trigonal RuPaCrO₆ in P3̄1c, No. 163 was studied in r²SCAN+U, where its electron effective mass mn* (density of states) equals 6.4 m_0, its effective conduction band density of states (300 K) equals 4.1e+20 cm^-3, its energy difference from the first conduction band to the next with the same spin equals 0.00 eV, its spin splitting between the conduction band edges equals 0.87 eV, its effective mass (holes) equals 2.7 m_0 and its DOS effective mass m*_DOS (holes) equals 2.3 m_0.
Within r²SCAN+U, monoclinic CoZnGe₂O₆ in P2₁/c, No. 14 is found to have an electron effective mass mn* (density of states) of 0.33 m_0, an effective conduction band density of states (300 K) of 4.8e+18 cm^-3, an energy difference from the first conduction band to the next with the same spin of 1.32 eV, an effective mass (holes) of 15 m_0, a DOS effective mass m*_DOS (holes) of 8.5 m_0 and a VB effective density of states at 300 K of 6.2e+20 cm^-3.
tetragonal PdRb₂Br₄Cl₂ in I4/mmm, No. 139 was studied in r²SCAN+rVV10, where its electron effective mass mn* (density of states) equals 0.83 m_0, its effective conduction band density of states (300 K) equals 1.9e+19 cm^-3, its gap to the next-higher conduction band equals 0.96 eV, its effective mass (holes) equals 1.1 m_0, its DOS effective mass m*_DOS (holes) equals 2.4 m_0 and its VB effective density of states at 300 K equals 9.1e+19 cm^-3.
Within r²SCAN, monoclinic V₂NaRb₃O₇ in C2/m, No. 12 is found to have an electron effective mass mn* (density of states) of 8.6 m_0, an effective conduction band density of states (300 K) of 6.3e+20 cm^-3, a gap to the next-higher conduction band of 0.00 eV, an effective mass (holes) of 5.8 m_0, a DOS effective mass m*_DOS (holes) of 5.7 m_0 and a VB effective density of states at 300 K of 3.4e+20 cm^-3.